* clean copper (111) surface, bis(cyclopentadienyl)cobalt adsorbed on a full inhibitor layer of acetylacetone (enol) (bound by Hacac → C5H7O2* + ½ H2; 2.7 per nm²), less one molecule per cell,, 1.48 nm² cell, gas at 10 Pa: transition-state theory on optB88-vdW//r2SCAN+rVV10 (remark: not checked against measurements; with estimated vibrations) log10 of the equilibrium fractional coverage by the intact molecule, ignoring reactions (250 °C) -1.4
* elementary step MoO(NH)(OH)* → MoO(OH)* + NH* on the Mo/N termination of β-Mo₂N(001): RPBE//rev-vdW-DF2 activation barrier from the adsorbed reactant 0.94 eV
* CH₃C(CH₂)C(CH₃)CH₃ surface species on a RuAl(100) slab with aluminum termination: RPBE//rev-vdW-DF2 (remark: the same calculation in rev-vdW-DF2 missed its lab check) formation energy (against CH4(g) and H2(g)) 5.54 eV
* uncharged aqueous species [CuI(H₂O)₃], distorted tetrahedral, singlet: B3LYP-D4/C-PCM with no outer waters highest harmonic wavenumber 3838 cm-1
* rutile TiO₂ with 2 Ti replaced by In and 2 interstitial lithium in a supercell of 8 formula units, lowest arrangement found, stress-free, space group C2, the ideal rutile cell's axes a ≤ b, single domain at 0 K and fixed strain: r2SCAN+rVV10 with PBEsol's Born charges and ε∞ (remark: this method missed its lab check; the cell is polar, so this may be a frozen ferroelectric's response; undoped rutile TiO2 comes out much too soft) lowest principal static permittivity 19.4, middle principal static permittivity 62.0, highest principal static permittivity 80.4
* the reaction cyclo[CH(SiCl)CHCHCHCH]* → cyclo[CH(Si)CHCHCHCH]* + Cl* on Mo/Si-terminated tetragonal MoSi2(110): RPBE//rev-vdW-DF2 (remark: not checked against measurements) reaction energy (each species adsorbed separately) -0.02 eV
* 4H-SiC(0001), with one H on each top Si atom, after adsorbing 12.2 O per nm², removal of one surface atom as SiO(g), 0.98 nm² cell: HSE06//r2SCAN+rVV10 (remark: not checked against measurements; a rebuilt layer, which a real surface needn't reach; an upper bound; on the hexagonally stacked one of this polytype's two terraces) removal energy (at the easiest site found, with any ligands taken from the surface) 11.30 eV
* Hf adatom on free-standing monolayer 2H-WSe₂: r2SCAN+rVV10 most stable charge with Fermi level in mid gap 1 e
* gaseous SH(NEtMe)⁻, doublet, in loosely held pieces, anion of: (ethylmethylamido)hydridosulfur: ωB97X-D3(BJ) Hirshfeld charge on the S atom -0.76 e, Hirshfeld spin population on the S atom 0.02
* amorphous InGaZnO4, O atom (neighbours Ga at 1.85 Å (which has 4 O), Ga at 1.85 Å (4 O), In at 2.21 Å (5 O); 3.04 Å from the defect) at an O vacancy (charge +1; the missing O was bonded to 1 In and 3 Zn; nearest metals Zn at 1.9 Å, Zn at 2.1 Å, In at 2.1 Å, Zn at 2.5 Å and Ga at 3.3 Å): r²SCAN (remark: not checked against measurements; a learned potential made the glass; it may ionize in a larger cell; this form is never the stable one in HSE06) isotropic ¹⁷O hyperfine coupling -40.3 MHz, principal ¹⁷O hyperfine value (smallest in size) -33.6 MHz, principal ¹⁷O hyperfine value (middle in size) -33.7 MHz, principal ¹⁷O hyperfine value (largest in size) -53.4 MHz
* gaseous TiCp(NH2), name: amido(cyclopentadienyl)titanium: ωB97M-V without VV10//ωB97X-D3(BJ) (remark: not checked against measurements) mean static electronic polarizability 15.2 Å³
* wurtzite GaN containing 16.7 at.% antimony relative to total cations, stress-free, one quasi-random Ga40Sb8N48 cell: LDA (remark: the same calculation in HSE06 missed its lab check) calculated band gap (counting any defect levels) 0.39 eV
* polar orthorhombic Hf₀.₅Zr₀.₅O₂ (space group 29) with cation-site Lu at 6.25% and compensating O vacancies on 1.56% of the O sublattice, stress-free, one quasi-random Hf15Zr15Lu2O63 cell, lowest unconstrained path found for polarization reversal in 32 formula units: HSE06 on r2SCAN+rVV10 geometries (remark: not checked against measurements) switching barrier 40.0 meV per formula unit
* gas-phase ion-pair formation e⁻ + Zr(OtBu)2 → Zr(OtBu)⁺ + OtBu⁻ + e⁻: PBE0-D3(BJ)//ωB97X-D3(BJ) (remark: not checked against measurements) thermochemical threshold energy at 0 K 8.95 eV
* amorphous SiO₂ with 4.1 OH per 100 Å² of surface, (cyclopentadienyl)tris(dimethylamido)hafnium adsorbed on a full inhibitor layer of acetic acid (bound by AcOH + OH* → C2H3O2* + H2O; 3.4 per nm²), less one molecule per cell,, 1.45 nm² cell: rev-vdW-DF2//r2SCAN+rVV10 (remark: not checked against measurements; one patch of a glass that a learned potential made; the slab has a lower form) molecular adsorption energy (negative if bound) -0.80 eV
* V_O with added H near the a-SiO₂/a-InGaZnO₄ interface (model 2), 3.4 Å into the amorphous InGaZnO4 from interface 2: TASK (remark: one site in one model; a metastable level in HSE06; the glass itself may hold the carrier; the passivant doesn't stay bonded at the defect; includes a wider rearrangement of the stack; the same calculation in HSE06 missed its lab check) transition level above valence band of amorphous InGaZnO4 (+2/+1) 0.92 eV
* hydroxylated monoclinic ZrO2(-111), with 4.5 bridging OH per nm², tetrakis(dimethylamido)zirconium adsorbed on a full inhibitor layer of bis(dimethylamino)dimethylsilane (bound by SiMe2(NMe2)2 + H* → SiC4H12N* + C2H7N; 2.3 per nm²), 1.33 nm² cell, gas at 10 Pa: transition-state theory on ωB97M-V//r2SCAN+rVV10 (remark: not checked against measurements; the reference layer relaxed to a lower form; with estimated vibrations) log10 of the equilibrium fractional coverage by the intact molecule, ignoring reactions (250 °C) -9.2
* anatase TiO2 [I41/amd], Fe on Ti's site, charge +1, spin 3/2, about D2d symmetry, nucleus: Ti with 6 O at 1.88 to 2.01 Å, 3.04 Å from the atom with the most spin, mean of 4 alike: HSE06 (remark: hardly checked against measurements for such a metal; a lower, rearranged state exists) principal ⁴⁷Ti hyperfine value (smallest in size) -0.92 MHz, principal ⁴⁷Ti hyperfine value (middle in size) -1.19 MHz, principal ⁴⁷Ti hyperfine value (largest in size) -1.85 MHz, core-polarization part of the isotropic ⁴⁷Ti hyperfine coupling 0.04 MHz
* gas-phase reaction Ta(NtBu)(NMe2)3 + HF → Ta(NtBu)F(NMe2)2 + HNMe2: ωB97M-V//PBE0-D3(BJ) (remark: not checked against measurements; the reactants first form a complex; the barrier from the reactants' complex may be much higher) activation enthalpy at 298 K (one step, from separated reactants) -29.7 kJ/mol, Gibbs energy of activation at 298 K and 1 bar (one step, from separated reactants) 13 kJ/mol, Gibbs energy of activation at 500 K and 1 bar (one step, from separated reactants) 42 kJ/mol, Gibbs energy of activation at 700 K and 1 bar (one step, from separated reactants) 72 kJ/mol
* amorphous Ga-Zn oxide (Ga:Zn = 1:1), O atom (bonded to 2 Ga and 1 Zn at 1.83 to 1.98 Å) (the lower in coupling of 2 such), defect-free, quenched sample 1: LAK on r2SCAN geometries (remark: such values missed their lab check; a learned potential made the glass) quadrupole coupling C_Q of ¹⁷O 4.27 MHz
* the reaction MoH2Cp2* + H* → MoHCp2* + H2* on Mo(110): r2SCAN+rVV10//rev-vdW-DF2 (remark: the same calculation in rev-vdW-DF2 missed its lab check; only an estimate, as no saddle converged) activation barrier from the separately adsorbed reactants 1.78 eV
* B20 cobalt monosilicide, Si-site Sn (Sn_{Si}): PBEsol (remark: not checked against measurements) relaxation volume 9.5 Å³, slope of the formation energy with tensile biaxial strain in the (001) plane -175 meV/%, slope of the formation energy with tensile strain under uniaxial stress along [100] -63 meV/%
* reaction Ru(Me-amd)2(CO)2* + O* → Ru(Me-amd)2(CO)* + CO2* on Ru(0001), Me-amd: N,N'-dimethylacetamidinate: harmonic transition-state theory on RPBE//rev-vdW-DF2 (remark: only an estimate, as no saddle converged) log10 of the forward rate constant in s⁻¹ (200 °C, per site at unit coverages) 0.7, log10 of the forward rate constant in s⁻¹ (300 °C, per site at unit coverages) 2.7, log10 of the forward rate constant in s⁻¹ (400 °C, per site at unit coverages) 4.2, log10 of the backward rate constant in s⁻¹ (300 °C, per site at unit coverages) 9.9
* gas-phase dissociation MoCpMe(CO) → MoCp(CO) + CH3: ωB97M-V//ωB97X-D3(BJ) (remark: not checked against measurements; a ground state's spin is unsure) bond dissociation energy at 0 K 2.47 eV